[DFT (PBEsol)] ordered Hg0.5Zn0.5Se0.5Te0.5 (R3m): lattice constant a = 4.314 Å, unit cell dimension c = 21.05 Å
[DFT (PBE)] SnC (tin carbide) (P63mc), Fe substituting for Sn (site 2 of 2), site fraction 1/16 (remark: doubtful: the moment doesn't fit the electron count, so bands are partly filled on this k-mesh): M_tot per cell = 2.117 μB, largest local spin magnetic moment μ_spin = 1.695 μB